Simulation summary

Calculations on an O atom (bonded to 2 In and 1 Zn; 3.83 Å from the defect) at interstitial H (charge -1; as a hydroxyl; nearest metals Zn at 2.4 Å, Zn at 2.4 Å, Ga at 2.7 Å, In at 3.0 Å and Zn at 3.4 Å) in low-density amorphous InGaZnO4 (5.24 g/cm³) with DFT-r2SCAN (remark: such values missed their lab check; a learned potential made the glass; metals trap two of the electrons, and in HSE06 such forms are almost never as stable as charge +1; includes a lasting rearrangement of the glass) yield a quadrupole coupling C_Q of ¹⁷O of 4.38 MHz and a field-gradient asymmetry η of 0.47.